r2SCAN+rVV10//rev-vdW-DF2 run on reaction Ni(iPr-amd)2(g) + 3 AlH3(N(CH3)3)(g) → NiAl3(s) + 2 CH3CH(CH3)NC(CH3)NC(CH3)CH3(g) + 3 N(CH3)3(g) + 11/2 H2(g), iPr-amd: N,N'-diisopropylacetamidinate (remark: this method missed its lab check, putting depositions too far uphill) finished: electronic reaction energy = -0.48 eV, reaction free energy with each gas at 1 bar (200 °C) = -5.16 eV, reaction free energy with each gas at 1 bar (300 °C) = -6.03 eV, reaction free energy with each gas at 1 bar (400 °C) = -6.91 eV
r2SCAN+rVV10//rev-vdW-DF2 run on the reaction Cu(hfac)(cod)(g) + 3/2 [AlCl3]2(g) + 7/2 H2(g) → CuAl2(s) + Al(hfac)Cl2(g) + cod(g) + 7 HCl(g), cod: 1,5-cyclooctadiene, hfac: hexafluoroacetylacetonate (remark: this method missed its lab check, putting depositions too far uphill) finished: electronic reaction energy = 6.90 eV, reaction free energy with each gas at 1 bar (200 °C) = 4.64 eV, reaction free energy with each gas at 1 bar (300 °C) = 4.18 eV, reaction free energy with each gas at 1 bar (400 °C) = 3.73 eV
optB88-vdW//rev-vdW-DF2 run on reaction Ti(CH3)2Cp2(g) + 2/3 Si3H8(g) → TiSi2(s) + 2 CpH(g) + 1/2 C2H4(g) + 5/3 H2(g) + CH4(g) (remark: this method missed its lab check, putting depositions too far uphill) finished: electronic reaction energy = 0.01 eV, reaction free energy with each gas at 1 bar (200 °C) = -2.10 eV, reaction free energy with each gas at 1 bar (300 °C) = -2.53 eV, reaction free energy with each gas at 1 bar (400 °C) = -2.95 eV
optB88-vdW//rev-vdW-DF2 run on the reaction Pt(acac)2(g) → Pt(s) + 3 C2H2(g) + 4 CO(g) + 4 H2(g), acac: acetylacetonate (remark: this method missed its lab check, putting depositions too far uphill) finished: electronic reaction energy = 11.91 eV, reaction free energy with each gas at 1 bar (200 °C) = 3.43 eV, reaction free energy with each gas at 1 bar (300 °C) = 1.95 eV, reaction free energy with each gas at 1 bar (400 °C) = 0.48 eV
r2SCAN+rVV10//rev-vdW-DF2 run on the reaction Ru(PhEt)(chd)(g) + 5/2 CH3OH(g) → Ru(s) + 7 C2H4(g) + 5/2 CO(g), PhEt: ethylbenzene, chd: 1,3-cyclohexadiene (remark: this method missed its lab check, putting depositions too far uphill) finished: electronic reaction energy = 6.12 eV, reaction free energy with each gas at 1 bar (200 °C) = 0.68 eV, reaction free energy with each gas at 1 bar (300 °C) = -0.32 eV, reaction free energy with each gas at 1 bar (400 °C) = -1.31 eV
rev-vdW-DF2 run on reaction 5 TiF4(g) + 16 Si2Cl6(g) → Ti5Si3(s) + 19 SiCl4(g) + 10 SiCl2F2(g) (remark: this method missed its lab check, putting depositions too far uphill) finished: electronic reaction energy = -3.65 eV, reaction free energy with each gas at 1 bar (200 °C) = -7.92 eV, reaction free energy with each gas at 1 bar (300 °C) = -8.71 eV, reaction free energy with each gas at 1 bar (400 °C) = -9.47 eV
r2SCAN+rVV10//rev-vdW-DF2 run on reaction Ir(cod)Cp(g) + 67/2 H2O2(g) → Ir(s) + 12 CO2(g) + CO(g) + 42 H2O(g), cod: 1,5-cyclooctadiene (remark: this method missed its lab check, putting depositions too far uphill) finished: electronic reaction energy = -106.70 eV, reaction free energy with each gas at 1 bar (200 °C) = -121.04 eV, reaction free energy with each gas at 1 bar (300 °C) = -123.87 eV, reaction free energy with each gas at 1 bar (400 °C) = -126.62 eV
rev-vdW-DF2 run on reaction MoCp2Cl2(g) + 5/4 (CH3)2NNH2(g) → Mo(s) + 7/4 CpH(g) + 5/4 CH3NCH2(g) + 5/4 HCN(g) + 2 HCl(g) (remark: this method missed its lab check, putting depositions too far uphill) finished: electronic reaction energy = 3.36 eV, reaction free energy with each gas at 1 bar (200 °C) = -0.28 eV, reaction free energy with each gas at 1 bar (300 °C) = -0.93 eV, reaction free energy with each gas at 1 bar (400 °C) = -1.57 eV
r2SCAN+rVV10//rev-vdW-DF2 run on reaction Cu(P(CH3)3)Cp(g) + 1/2 Al(C2H5)3(g) → Cu(s) + 1/2 Al(C2H5)2Cp(g) + 1/2 CpH(g) + P(CH3)3(g) + 1/2 C2H4(g) (remark: this method missed its lab check, putting depositions too far uphill) finished: electronic reaction energy = 0.00 eV, reaction free energy with each gas at 1 bar (200 °C) = -0.66 eV, reaction free energy with each gas at 1 bar (300 °C) = -0.78 eV, reaction free energy with each gas at 1 bar (400 °C) = -0.90 eV
optB88-vdW//rev-vdW-DF2 run on reaction ZrCl4(g) + Si2Cl6(g) + 5 H2(g) → ZrSi2(s) + 10 HCl(g) (remark: this method missed its lab check, putting depositions too far uphill) finished: electronic reaction energy = 8.57 eV, reaction free energy with each gas at 1 bar (200 °C) = 6.48 eV, reaction free energy with each gas at 1 bar (300 °C) = 6.05 eV, reaction free energy with each gas at 1 bar (400 °C) = 5.62 eV
optB88-vdW//rev-vdW-DF2 run on reaction Co(iPr-dad)2(g) + 2 SiH3Cl(g) → CoSi2(s) + 2 iPr-dad(g) + 2 H2(g) + 2 HCl(g), iPr-dad: 1,4-diisopropyl-1,4-diazabutadiene (remark: this method missed its lab check, putting depositions too far uphill) finished: electronic reaction energy = 0.84 eV, reaction free energy with each gas at 1 bar (200 °C) = -1.22 eV, reaction free energy with each gas at 1 bar (300 °C) = -1.62 eV, reaction free energy with each gas at 1 bar (400 °C) = -2.02 eV
RPBE//rev-vdW-DF2 run on the reaction TiCl4(g) + 1/2 H2(g) + NH3(g) → TiN(s) + 4 HCl(g) (remark: this method missed its lab check, putting depositions too far uphill) finished: electronic reaction energy = 2.44 eV, reaction free energy with each gas at 1 bar (200 °C) = 1.33 eV, reaction free energy with each gas at 1 bar (300 °C) = 1.16 eV, reaction free energy with each gas at 1 bar (400 °C) = 0.99 eV
optB88-vdW//rev-vdW-DF2 run on reaction NiCp(NO)(g) + 23/2 O3(g) → Ni(s) + 5 CO2(g) + 1/2 N2(g) + 23/2 O2(g) + 5/2 H2O(g) (remark: this method missed its lab check, putting depositions too far uphill) finished: electronic reaction energy = -42.11 eV, reaction free energy with each gas at 1 bar (200 °C) = -46.69 eV, reaction free energy with each gas at 1 bar (300 °C) = -47.69 eV, reaction free energy with each gas at 1 bar (400 °C) = -48.67 eV
r2SCAN+rVV10//rev-vdW-DF2 run on reaction WOCl4(g) + 3 SiH(CH3)3(g) → W(s) + 5/2 SiCl(CH3)3(g) + 1/2 SiCl3CH3(g) + CO(g) + 3 H2(g) (remark: this method missed its lab check, putting depositions too far uphill) finished: electronic reaction energy = -0.02 eV, reaction free energy with each gas at 1 bar (200 °C) = -2.07 eV, reaction free energy with each gas at 1 bar (300 °C) = -2.42 eV, reaction free energy with each gas at 1 bar (400 °C) = -2.78 eV
optB88-vdW//rev-vdW-DF2 run on reaction 2 MoOCl4(g) + 4 SiH3Cl(g) → MoSi2(s) + MoO2Cl2(g) + 2 SiCl2(g) + 3 Cl2(g) + 6 H2(g) (remark: this method missed its lab check, putting depositions too far uphill) finished: electronic reaction energy = 7.75 eV, reaction free energy with each gas at 1 bar (200 °C) = 3.99 eV, reaction free energy with each gas at 1 bar (300 °C) = 3.29 eV, reaction free energy with each gas at 1 bar (400 °C) = 2.58 eV
optB88-vdW//rev-vdW-DF2 run on reaction Ni(dmap)2(g) + Al(CH3CH(CH2)CH3)3(g) → NiAl(s) + 2 CH3N(CH3)CH2C(CH3)O(g) + 3 CH3C(CH2)CH3(g) + 5/2 H2(g), dmap: 1-dimethylamino-2-propoxide (remark: this method missed its lab check, putting depositions too far uphill) finished: electronic reaction energy = 2.04 eV, reaction free energy with each gas at 1 bar (200 °C) = -3.07 eV, reaction free energy with each gas at 1 bar (300 °C) = -3.97 eV, reaction free energy with each gas at 1 bar (400 °C) = -4.88 eV
rev-vdW-DF2 run on reaction HfCl4(g) + 3 SiH3CH3(g) → HfSi(s) + 2 SiCl2(g) + 3 H2(g) + 3 CH4(g) (remark: this method missed its lab check, putting depositions too far uphill) finished: electronic reaction energy = 2.60 eV, reaction free energy with each gas at 1 bar (200 °C) = 0.38 eV, reaction free energy with each gas at 1 bar (300 °C) = -0.07 eV, reaction free energy with each gas at 1 bar (400 °C) = -0.52 eV
rev-vdW-DF2 run on reaction Rh(hfac)(CO)2(g) + 3 O3(g) + 9/2 H2(g) → Rh(s) + CF3CHO(g) + CO2(g) + 3 CO(g) + 3 O2(g) + CH4(g) + H2O(g) + 3 HF(g), hfac: hexafluoroacetylacetonate (remark: this method missed its lab check, putting depositions too far uphill) finished: electronic reaction energy = -10.27 eV, reaction free energy with each gas at 1 bar (200 °C) = -13.59 eV, reaction free energy with each gas at 1 bar (300 °C) = -14.37 eV, reaction free energy with each gas at 1 bar (400 °C) = -15.13 eV
RPBE//rev-vdW-DF2 run on the reaction Cu(hfac)(cod)(g) + 3/2 Al(CH3)2Cl(g) + 7/3 H2(g) → CuAl(s) + 1/2 AlCl3(g) + cod(g) + 7/3 C2H2(g) + 2 CO(g) + 4/3 CH3(g) + 6 HF(g), cod: 1,5-cyclooctadiene, hfac: hexafluoroacetylacetonate (remark: this method missed its lab check, putting depositions too far uphill) finished: electronic reaction energy = 5.34 eV, reaction free energy with each gas at 1 bar (200 °C) = -1.07 eV, reaction free energy with each gas at 1 bar (300 °C) = -2.34 eV, reaction free energy with each gas at 1 bar (400 °C) = -3.60 eV
optB88-vdW//rev-vdW-DF2 run on reaction 2 Mo(N(CH3)2)4(g) + (CH3)2NNH2(g) → Mo2N(s) + 11/2 HN(CH3)2(g) + 7/2 CH3NCH2(g) (remark: this method missed its lab check, putting depositions too far uphill) finished: electronic reaction energy = -0.39 eV, reaction free energy with each gas at 1 bar (200 °C) = -5.22 eV, reaction free energy with each gas at 1 bar (300 °C) = -6.16 eV, reaction free energy with each gas at 1 bar (400 °C) = -7.09 eV
rev-vdW-DF2 run on the reaction 12/13 ZrAl3(s) + AlH3(N(CH3)3)(g) → 9/13 Al4C3(s) + AlN(s) + 12/13 ZrC(s) + 6 H2(g) (remark: this method missed its lab check, putting depositions too far uphill) finished: electronic reaction energy = -2.70 eV, reaction free energy with each gas at 1 bar (200 °C) = -6.27 eV, reaction free energy with each gas at 1 bar (300 °C) = -6.79 eV, reaction free energy with each gas at 1 bar (400 °C) = -7.33 eV
r2SCAN+rVV10//rev-vdW-DF2 run on reaction 2 Ni(s) + O2(g) → 2 NiO(s) (remark: not checked against measurements) finished: electronic reaction energy = -5.02 eV, reaction free energy with each gas at 1 bar (200 °C) = -4.16 eV, reaction free energy with each gas at 1 bar (300 °C) = -3.99 eV, reaction free energy with each gas at 1 bar (400 °C) = -3.82 eV
optB88-vdW//rev-vdW-DF2 run on reaction 2 Ni(tmeda)Cl2(g) + 13/3 Al(CH3)3(g) → Ni2Al3(s) + 4/3 AlCl3(g) + 2 tmeda(g) + 13/4 C2H4(g) + 13/2 CH4(g), tmeda: tetramethylethylenediamine (remark: this method missed its lab check, putting depositions too far uphill) finished: electronic reaction energy = -6.31 eV, reaction free energy with each gas at 1 bar (200 °C) = -9.77 eV, reaction free energy with each gas at 1 bar (300 °C) = -10.45 eV, reaction free energy with each gas at 1 bar (400 °C) = -11.10 eV
RPBE//rev-vdW-DF2 run on reaction 5 MoCl5(g) + 3/2 Si2Cl6(g) + 17 H2(g) → Mo5Si3(s) + 34 HCl(g) (remark: this method missed its lab check, putting depositions too far uphill) finished: electronic reaction energy = 5.38 eV, reaction free energy with each gas at 1 bar (200 °C) = -1.82 eV, reaction free energy with each gas at 1 bar (300 °C) = -3.32 eV, reaction free energy with each gas at 1 bar (400 °C) = -4.79 eV
rev-vdW-DF2 run on reaction SiH(CH3)3(g) → SiC(s) + H2(g) + 2 CH4(g) (remark: not checked against measurements) finished: electronic reaction energy = -0.45 eV, reaction free energy with each gas at 1 bar (200 °C) = -1.55 eV, reaction free energy with each gas at 1 bar (300 °C) = -1.74 eV, reaction free energy with each gas at 1 bar (400 °C) = -1.93 eV
optB88-vdW//rev-vdW-DF2 run on TaBr5(g) + (5/3) (CH3)3CNH2(g) ⟶ TaN(s) + (5/3) CH3C(CH2)CH3(g) + (1/3) N2(g) + 5 HBr(g) (remark: this method missed its lab check, putting depositions too far uphill) finished: electronic reaction energy = 4.01 eV, reaction free energy with each gas at 1 bar (200 °C) = 0.43 eV, reaction free energy with each gas at 1 bar (300 °C) = -0.16 eV, reaction free energy with each gas at 1 bar (400 °C) = -0.76 eV
RPBE//rev-vdW-DF2 run on reaction 4/15 Ti5Si3(s) + TiF4(g) → 1/5 Ti5Si4(s) + 4/3 TiF3(s) (remark: this method missed its lab check, putting depositions too far uphill) finished: electronic reaction energy = -0.63 eV, reaction free energy with each gas at 1 bar (200 °C) = 0.33 eV, reaction free energy with each gas at 1 bar (300 °C) = 0.52 eV, reaction free energy with each gas at 1 bar (400 °C) = 0.71 eV
RPBE//rev-vdW-DF2 run on reaction Zr(N(CH3)2)3Cp(g) + 4 Al(C2H5)3(g) → ZrAl3(s) + Al(C2H5)2Cp(g) + 3 CH3NCH2(g) + 10 C2H4(g) + 13/2 H2(g) (remark: this method missed its lab check, putting depositions too far uphill) finished: electronic reaction energy = 10.78 eV, reaction free energy with each gas at 1 bar (200 °C) = -0.80 eV, reaction free energy with each gas at 1 bar (300 °C) = -2.82 eV, reaction free energy with each gas at 1 bar (400 °C) = -4.82 eV
rev-vdW-DF2 run on reaction TaH3Cp2(g) + 2/3 Si3H8(g) → TaSi2(s) + 2 CpH(g) + 19/6 H2(g) (remark: this method missed its lab check, putting depositions too far uphill) finished: electronic reaction energy = -0.78 eV, reaction free energy with each gas at 1 bar (200 °C) = -2.85 eV, reaction free energy with each gas at 1 bar (300 °C) = -3.26 eV, reaction free energy with each gas at 1 bar (400 °C) = -3.68 eV
r2SCAN+rVV10//rev-vdW-DF2 run on reaction Ru(acac)2(CO)2(g) + 11/6 SiH3Cl(g) → RuSi(s) + 1/6 SiHCl3(g) + 2 CH3CHO(g) + 4/3 CH3CCH(g) + 2/3 SiCl2(g) + 4 CO(g) + 3 H2(g), acac: acetylacetonate (remark: this method missed its lab check, putting depositions too far uphill) finished: electronic reaction energy = 8.48 eV, reaction free energy with each gas at 1 bar (200 °C) = 1.69 eV, reaction free energy with each gas at 1 bar (300 °C) = 0.43 eV, reaction free energy with each gas at 1 bar (400 °C) = -0.81 eV
r2SCAN+rVV10//rev-vdW-DF2 run on reaction Ti(N(CH3)2)4(g) + SiH3CH3(g) → TiSi(s) + 4 CH3NCH2(g) + 3 H2(g) + CH4(g) (remark: this method missed its lab check, putting depositions too far uphill) finished: electronic reaction energy = 5.19 eV, reaction free energy with each gas at 1 bar (200 °C) = 0.74 eV, reaction free energy with each gas at 1 bar (300 °C) = -0.05 eV, reaction free energy with each gas at 1 bar (400 °C) = -0.85 eV
optB88-vdW//rev-vdW-DF2 run on the reaction 6 HfN(s) + N2H4(g) → 2 Hf3N4(s) + 2 H2(g) (remark: not checked against measurements) finished: electronic reaction energy = -2.42 eV, reaction free energy with each gas at 1 bar (200 °C) = -3.15 eV, reaction free energy with each gas at 1 bar (300 °C) = -3.21 eV, reaction free energy with each gas at 1 bar (400 °C) = -3.27 eV